Calculated properties

r²SCAN run on orthorhombic SnTa5 (Cmmm) finished: formation energy from the elements = -0.04 eV/atom
r2SCAN+SOC run on tetragonal Mo9W (P4/mmm) (remark: doubtful: it includes the strain energy of another functional's geometry) finished: formation energy from the elements = 0.00 eV/atom
SevenNet-l3i5 (machine-learned potential) run on triclinic Co3Rh3Ir3V2Ta (P-1) finished: formation energy from the elements = -0.37 eV/atom
WC run on monoclinic AuPd3Ni3La2 (Cm) (remark: doubtful: it includes the strain energy of another functional's geometry) finished: formation energy from the elements = -0.50 eV/atom
PET-OMAD-S (machine-learned potential) run on orthorhombic Rh2Si (Pnma) finished: formation energy from the elements = -0.78 eV/atom
GGA-PBEsol run on TaVSi (Pnma) finished: formation energy from the elements = -0.67 eV/atom
HSE06 run on trigonal Bi2In2Au3AgSn2 (P3m1) (remark: doubtful: it includes the strain energy of another functional's geometry) finished: formation energy from the elements = 0.01 eV/atom
r²SCAN run on orthorhombic Co3MnB2 (Fmm2) finished: formation energy from the elements = -0.28 eV/atom